{"compound": "Nb3MoS8", "space_group": "R3m", "method": "GFN1-xTB (tight binding)", "remark": "doubtful: it relaxed to a cell whose proportions differ from the given one's by over 8%", "average volume per atom [Å3/atom]": 16.2}
{"compound": "scandium gallium nitride Sc5Ga3N8", "space_group": "R-3m", "method": "DFT (r2SCAN)", "average volume per atom [Å3/atom]": 10.6}